At the PBE level, the (110) surface of ZrTiO4 [Pmc21] (10.8 Å film) shows a mean distance to the nearest neighbour of 1.892 Å, a distance between the film's outermost nuclei of 9.506 Å and a shortest distance between two atoms of 1.802 Å.